Calculations on Rh(EtCp)(chd) adsorbed on Rh(100) (chd: 1,3-cyclohexadiene) with RPBE//rev-vdW-DF2 (remark: the same calculation in rev-vdW-DF2 missed its lab check) yield an adsorption energy (negative if bound) of 0.20 eV and a formation energy (against Rh(s), CH4(g) and H2(g)) of 15.65 eV.
With RPBE//rev-vdW-DF2, we obtain for Al(CH3)3 on the (10-15) surface of ruthenium precovered with 7.4 CH3 species per nm² (surface cell area 1.35 nm²) (remark: the same calculation in rev-vdW-DF2 missed its lab check on clean surfaces; a bond is so stretched that an adsorbate may be little more than its pieces; the layer rearranges into a higher form than its reference, and a lower one may exist; an adsorbed state may be short-lived) an adsorption energy (negative if bound) of 1.28 eV.